intermetallic La₂ScPt₄Zn₃ (space group P4̄m2, #115) / r2SCAN / imaginary dielectric function ε_2 (interband only) at 3 eV 10 / imaginary dielectric function ε_2 (interband only) at 5 eV 7.7
BiAs3 (space group Pmm2) / r²SCAN+rVV10 / imaginary dielectric function ε_2 (interband only) at 0.5 eV 79 / imaginary dielectric function ε_2 (interband only) at 0.75 eV 63 / imaginary dielectric function ε_2 (interband only) at 1 eV 49 / imaginary dielectric function ε_2 (interband only) at 1.25 eV 44 / imaginary dielectric function ε_2 (interband only) at 1.5 eV 35 / imaginary dielectric function ε_2 (interband only) at 2 eV 29